K3CuS2 (space group R-3c) | r²SCAN+rVV10 | unsigned quadrupole coupling constant (QCC) of Cu: 60.1 MHz | Cu NQR frequency ν_NQR (highest line): 30.0 MHz | Vzz at the S nucleus: 4.23 ×10²¹ V/m² | quadrupole asymmetry parameter for sulfur: 0.00 | unsigned quadrupole coupling constant (QCC) of S: 7.09 MHz | S NQR frequency ν_NQR (highest line): 3.55 MHz
La2NiAgC (space group P4/mmm) | r2SCAN meta-GGA | unsigned quadrupole coupling constant (QCC) of Ni: 22.0 MHz | Ni NQR frequency ν_NQR (highest line): 11.0 MHz | Vzz at the Ag nucleus: -3.96 ×10²¹ V/m² | quadrupole asymmetry parameter for silver: 0.00 | Vzz at the C nucleus: -2.74 ×10²¹ V/m² | quadrupole asymmetry parameter for carbon: 0.00
RbNbWO6 (space group Imma) | r2SCAN meta-GGA | unsigned quadrupole coupling constant (QCC) of Nb: 43.6 MHz | Nb NQR frequency ν_NQR (highest line): 7.15 MHz | Vzz at the W nucleus: 13.6 ×10²¹ V/m² | quadrupole asymmetry parameter for tungsten: 0.37
Sc2HfNi9 (space group P63/mmc) | r2SCAN meta-GGA | unsigned quadrupole coupling constant (QCC) of Hf: 1628 MHz | Hf NQR frequency ν_NQR (highest line): 349 MHz
ScH2Br (space group R-3m) | r²SCAN+rVV10 | unsigned quadrupole coupling constant (QCC) of Br: 52.4 MHz | Br NQR frequency ν_NQR (highest line): 26.2 MHz
NbAuBi (space group I4/mmm) | r2SCAN meta-GGA | unsigned quadrupole coupling constant (QCC) of Bi: 273 MHz | Bi NQR frequency ν_NQR (highest line): 45.4 MHz
Sc2AuAl (space group P4/mmm) | r2SCAN meta-GGA | unsigned quadrupole coupling constant (QCC) of Al: 4.59 MHz | Al NQR frequency ν_NQR (highest line): 1.38 MHz
Ba2CaB6O12 (space group R-3c) | r2SCAN meta-GGA | unsigned quadrupole coupling constant (QCC) of Ca: 3.58 MHz | Ca NQR frequency ν_NQR (highest line): 0.767 MHz | Vzz at the B nucleus: 2.56 ×10²¹ V/m² | quadrupole asymmetry parameter for boron: 0.65 | unsigned quadrupole coupling constant (QCC) of B: 2.51 MHz | B NQR frequency ν_NQR (highest line): 1.34 MHz
La4AuGeN (space group Cmcm) | r2SCAN meta-GGA | unsigned quadrupole coupling constant (QCC) of N: 1.31 MHz | N NQR frequency ν_NQR (highest line): 1.00 MHz
BaAuAs (space group P6_3/mmc) | r²SCAN+rVV10 | unsigned quadrupole coupling constant (QCC) of As: 140 MHz | As NQR frequency ν_NQR (highest line): 69.8 MHz
CaZn3Al2 (space group Cmcm) | r2SCAN meta-GGA | unsigned quadrupole coupling constant (QCC) of Al: 4.33 MHz | Al NQR frequency ν_NQR (highest line): 1.24 MHz
CaNiIn6 (space group P4/mmm) | r2SCAN meta-GGA | unsigned quadrupole coupling constant (QCC) of Ni: 2.97 MHz | Ni NQR frequency ν_NQR (highest line): 1.49 MHz